DFT results

[ωB97M-V//ωB97X-D3(BJ)] gaseous Co(MeCp)(C4H6)⁻, rearranged, anion of: (butadiene)(methylcyclopentadienyl)cobalt (remark: a ground state's spin is unsure): GS spin multiplicity = 2
[ωB97M-V//ωB97X-D3(BJ)] gaseous Ni(Me-amd)Cl, Me-amd: N,N'-dimethylacetamidinate: GS spin multiplicity = 3
[ωB97M-V//ωB97X-D3(BJ)] gaseous W(OSiH2OSiH2OSiH2OSiH2Cl)Cl4: GS spin multiplicity = 2
[ωB97M-V//ωB97X-D3(BJ)] gaseous CuF(hfac)⁺, cation of: fluoro(hexafluoroacetylacetonato)copper (remark: a ground state's spin is unsure): GS spin multiplicity = 3
[ωB97M-V//ωB97X-D3(BJ)] gaseous RhCp(vtms)⁺, cation of: (cyclopentadienyl)(vinyltrimethylsilane)rhodium: GS spin multiplicity = 2
[ωB97M-V//ωB97X-D3(BJ)] gaseous Pd(OH)(Me-amd)⁺, cation of: (N,N'-dimethylacetamidinato)(hydroxo)palladium: GS spin multiplicity = 2
[ωB97M-V//ωB97X-D3(BJ)] gaseous MoCl2F2: GS spin multiplicity = 3
[ωB97M-V//ωB97X-D3(BJ)] gaseous Co(acac)(CO), name: (acetylacetonato)(carbonyl)cobalt: GS spin multiplicity = 3
[ωB97M-V//ωB97X-D3(BJ)] gaseous Ni(tmeda)(OOH)Cl, tmeda: tetramethylethylenediamine: GS spin multiplicity = 3
[ωB97M-V//ωB97X-D3(BJ)] gaseous MnCp(CO)(OH2)⁻, in loosely held pieces, anion of: aqua(carbonyl)(cyclopentadienyl)manganese (remark: spin-contaminated): GS spin multiplicity = 4
[ωB97M-V//ωB97X-D3(BJ)] gaseous Ir(OOH)Cl2 (remark: a ground state's spin is unsure): GS spin multiplicity = 3